compound & space group & case & functional & remark & result \\
\hline
rutile cell of 16 TiO₂ formula units in which 1 Ga and 1 V occupy Ti sites & - & most stable ordering identified (Cm), optimized at zero stress & r2SCAN+rVV10 & not checked against measurements & effective coordination number (ECoN) of V 4.8; largest vanadium shift from the ideal position 0.21 Å; average distance from Ga to its bonded neighbors 1.969 Å; length of the shortest bond to any gallium atom 1.952 Å; effective coordination number (ECoN) of Ga 6; largest gallium shift from the ideal position 0.07 Å \\
rhombohedral perovskite lanthanum aluminate & - & O-site N complexed with O-site N, lowest formation energy configuration for each q & r²SCAN & rough, as the host's stress is far from linear; not checked against measurements & defect relaxation volume in charge state +3 at EF = E_VBM 14.6 Å^3; defect relaxation volume in charge state +3 at EF = E_CBM 11.8 Å^3 \\
clean monoclinic ZrO₂(-111) slab & - & C atom (in C2F3O2; bonded to 2 O and C) of reacted CF3COOH (split into C2F3O2 (on Zr) and H (on O)), at a coverage of 0.75/nm² & r2SCAN ΔSCF on r2SCAN+rVV10 geometries & its lab check passed, but had no case like this; other products may be lower; less sure, as electrons probably drifted into a level that the hole pulls down & C 1s BE (vs. E_vac of the adsorbate-free surface, one-point calibration to experiment) 294.06 eV \\
tetragonal strontium titanate & - & Ti-site Ag, charge -1, spin 1, about C1 symmetry, nucleus: Ti with 6 O at 1.88 to 2.05 Å, 3.93 Å from the atom with the most spin, mean of 2 alike & DD-PBE0 on HSE06 geometries & some of the distortion may be the host's own & site spin magnetisation (Voronoi-cell integration) 0.020 electrons \\
gas-phase protolysis Rh(MeCp)(chd) + HBr → Rh(chd)Br + MeCpH & - & MeCpH: 1-methylcyclopentadiene, chd: 1,3-cyclohexadiene & ωB97X-D3(BJ) & - & ΔS‡ (298 K, 1 bar, singlet path, vs. separated reactants) -153.3 J/(mol K); ZPE correction to the singlet barrier height measured from the isolated reactants 2.0 kJ mol⁻¹ \\
a-Ga-Zn-O (cation ratio Ga:Zn = 1:5) & - & Zn atom (bonded to 4 O and 1 H; to 4 O without the defect; 1.76 Å from the defect) at an O vacancy with one H 2.3 Å away (charge -1; as H on metal; the missing O was bonded to 2 Ga and 1 Zn; the metals nearest to the vacant site are Ga at 1.6 Å, Ga at 1.8 Å, Zn at 2.5 Å, Zn at 2.9 Å and Zn at 3.3 Å) & r²SCAN & such values missed their lab check; a learned potential made the glass; metals trap two of the electrons, and in HSE06 such forms are almost never as stable as charge +1; the sign means little, as η is near 1 & ⁶⁷Zn C_Q 15.3 MHz; quadrupolar asymmetry parameter ηQ 0.96 \\
GaAlSb₂ & No. 115 & Ta interstitial defect, alloy with an ordered atomic arrangement & HSE & a lower state may be missing; this method missed its lab check on levels & zero-phonon line energy E_ZPL for capture of an electron by the defect with charge +2 0.60 eV; lattice reorganization energy λ (e⁻ capture, initial q = +2) 0.11 eV; ⟨ħω⟩ (e⁻ capture, initial q = +2) 21 meV; lower limit on the Huang–Rhys factor for electron capture by a center of charge +2 5.3; classical electron capture barrier for charge state +2 0.55 eV; vertical emission energy for radiative electron capture by the +2 state 0.49 eV \\
a single Au adatom at a close-packed step of fcc Co(100) & - & - & transition-state theory on RPBE & the same calculation in r2SCAN+rVV10 missed its lab check on barriers & hop-over (roll-over) step-descent rate per path at 25 °C 8600 s⁻¹; hop-over (roll-over) step-descent rate per path at 100 °C 380000 s⁻¹; hop-over (roll-over) step-descent rate per path at 250 °C 2.9e+07 s⁻¹; hop-over (roll-over) step-descent rate per path at 400 °C 3.2e+08 s⁻¹ \\
HfHCp(NH) adsorbed on Hf/N-terminated HfN(100) & - & - & rev-vdW-DF2 & - & shortest Hf–N bond length between adsorbate and surface 2.18 Å; shortest Hf-Hf bond length at the adsorbate/surface interface 3.08 Å; shortest H–Hf bond length between adsorbate and surface 2.02 Å; shortest N–Hf bond length between adsorbate and surface 2.14 Å; longest Hf-C bond length in the adsorbate 2.55 Å; longest intra-adsorbate C-C bond length 1.43 Å \\
amorphous Al2O3 on amorphous InGaZnO4 & - & added S atom (bonded to 1 O at 1.71 Å, 1 In at 2.43 Å, 1 Zn at 2.57 Å and 1 Ga at 2.65 Å; 0.7 Å into the amorphous InGaZnO4 from the interface) at an O vacancy with added S (charge +2; 0.7 Å into the amorphous InGaZnO4 from the interface) in a stack & HSE & one small model of the interface; includes a wider rearrangement of the stack; atoms move off their sites & IAO partial charge on S in the ground state 0.15 e \\
the reaction AlClF* → AlCl* + F* on Al-terminated NiAl(100) & - & - & RPBE//rev-vdW-DF2 & - & intrinsic activation energy of the surface step, from the adsorbed reactant 0.34 eV \\
clean CaO(100) & - & top Ca atom (originally bonded to 5 O) carrying 2 Cl and 1 py (the surface has 2 H on its O atoms; py = pyridine), 1.37 nm² supercell & r2SCAN+rVV10 & a state may be metastable & Bader charge q of the calcium atom 1.58 e; Σq_Bader over the ligands -1.64 e; outward displacement of the Ca atom 0.63 Å; length of the shortest bond between Ca and a surface atom 2.29 Å; number of surface atoms still bonded to the Ca atom 4 \\
wurtzite GaN with Ca on 16.7% of the cation sites and Hf on 16.7% of the cation sites & - & (0001) film at +2% biaxial strain, one quasi-random Ga32Ca8Hf8N48 cell, lowest unconstrained path found for polarization reversal in 48 formula units & r2SCAN+rVV10 & - & volume per cation at the transition state 26.25 Å^3; transition-state c/a ratio 1.523; theoretical energy band gap (at the transition state) 1.6 eV \\
encounter complex in the gas-phase protolytic reaction of ZrCl₃F with HF yielding ZrCl₂F₂ and HCl & - & singlet spin state & r2SCAN-D4//ωB97X-D3(BJ) & not checked against measurements & enthalpy minus the summed enthalpies of the isolated reactants, all at 298 K -33.4 kJ mol⁻¹ \\
α-cristobalite SiO₂(101) slab bearing 4.9 single silanols (≡Si-OH) per square nanometer of surface & - & gain peak (mostly the O-H stretch of weakly hydrogen-bonded OH bonded to Ru and Si) in the infrared difference spectrum (after less before, reacting groups only, field normal to the surface, 20 cm-1 line width) of the step O-H* + Ru(EtCp)(dmpd) → O-Ru(dmpd)* + EtCpH (dmpd = 2,4-dimethylpentadienyl), 1.6 nm² surface cell & r2SCAN+rVV10 & such values missed their lab check in r2SCAN+rVV10; the product may have lower forms & harmonic vibrational frequency 3630 1/cm \\
rutile TiO2 & P42/mnm & vacancy of O, charge 0, spin 1, about C1 symmetry, nucleus: Ti with 6 O at 1.98 to 2.05 Å, 7.52 Å from the atom with the most spin & DD-PBE0 on HSE06 geometries & hardly checked against measurements for such a metal; much of the isotropic part may be the PAW potential's error; the orbital term is left out, and may be large & A_iso(⁴⁷Ti) 11.2 MHz \\
H/Ge(111) at a coverage of one H on every top-layer Ge atom & - & etch step (*Ge)SiH2F + HF(g) + H2O(g) → *GeH + H2O(g) + SiH2F2(g) (HF breaking the last Si-Ge back bond, with H2O as the proton's relay), cell area 1.25 nm² & r2SCAN+rVV10 & - & change in perpendicular dipole moment per cell from the starting surface to the end of the step (positive towards the vacuum, any evolved gas removed) 0.07 e Å \\
(OH + H)/Si(100)-(2×1) (one pair per dimer, all OH on one side of the row) & - & surface O atom (bonded to H and Si, and to Ga of the adsorbate; donating an H bond to O; 0.1 Å below the adsorbate-free surface's top heavy atom) beside intact adsorbed GaCl3, at a coverage of 0.85/nm² & r2SCAN ΔSCF on r2SCAN+rVV10 geometries & its lab check passed, but had no case like this; the surface is metastable, as it has a lower form & O 1s BE (vs. E_vac of the adsorbate-free surface, one-point calibration to experiment) 537.59 eV \\
HfF₄ surface with (-111) orientation & - & ligand transfer F* + Hacac → acac* + HF, which hands acac to a top Hf atom (originally bonded to 6 F), 1.78 nm² supercell & r2SCAN+rVV10 & this method missed its lab check on barriers & activation energy Ea, referenced to the adsorbed state 0.89 eV; transition-state energy relative to the separated reactants -0.86 eV; activation energy of the reverse reaction, measured from the adsorbed products 0.56 eV \\
molybdenum disilicide (MoSi₂) & No. 139 & Mo-site Bi, rich limits from the elemental reference phases or the onset of spontaneous vacancy formation, neglecting secondary compound phases & optB86b-vdW on r2SCAN geometries & not checked against measurements; may not be converged with the cell's size & defect formation energy of dissolved Bi, Mo-rich chemical potentials, bulk Bi reference 7.57 eV; defect formation energy of dissolved Bi, Si-rich chemical potentials, bulk Bi reference 6.19 eV \\
a-InGaZnO₄ at a low density of 5.24 g/cm³ & - & O atom (bonded to 4 In; 3.48 Å from the defect) at an O vacancy with one H 2.6 Å away (charge -1; as H on metal; the missing O was bonded to 2 In and 2 Zn; the metals nearest to the vacant site are In at 1.6 Å, In at 2.0 Å, Zn at 2.2 Å, Zn at 2.3 Å and Ga at 3.4 Å) & HSE06 on r2SCAN geometries & such values missed their lab check; a learned potential made the glass; metals trap two of the electrons, and in HSE06 such forms are almost never as stable as charge +1 & oxygen-17 quadrupolar coupling C_Q -2.67 MHz \\
aqueous conversion of [Fe(C5H8NO4)(OH)(H2O)3]⁺ (octahedral, sextet, ligand bound by 1 amine N and 1 carboxyl O, protonated at carboxyl O) to [Fe(C5H8NO4)(OH)(H2O)3]⁺ (octahedral, sextet, ligand bound by 2 carboxyl O, protonated at amine N) & - & ligand, in any protonation state: L-glutamate & PBE0-D3(BJ)/SMD//B3LYP-D4 with no outer waters & not checked against measurements & standard Gibbs energy change (ΔG°, 25 °C) 3.2 kJ mol⁻¹ \\
ScAl & No. 221 & V_Sc–He complex, He coordination: 8 Al + 6 Sc & r²SCAN & - & energy quantum of the softest of the three localised helium vibrations with the host held fixed 49 meV; energy quantum of the second-highest of the three localised helium vibrations with the host held fixed 49 meV; ħω_max of the three He modes (fixed host) 49 meV \\
non-crystalline In–Ga–Zn oxide with [In]:[Ga]:[Zn] = 1:4:1 & - & O atom (neighbours Ga at 1.90 Å (which has 4 O), Zn at 1.92 Å (4 O), Ga at 1.95 Å (5 O), Zn at 2.40 Å (4 O); 2.44 Å from the defect) at interstitial H (charge -1; as H on metal; nearest metals Ga at 1.7 Å, Zn at 1.9 Å, Zn at 2.6 Å, Ga at 3.1 Å and Ga at 3.3 Å) & LAK on r2SCAN geometries & such values missed their lab check; a learned potential made the glass; usually not the lowest form at this charge & oxygen-17 quadrupolar coupling C_Q 4.30 MHz; quadrupolar asymmetry parameter ηQ 0.51 \\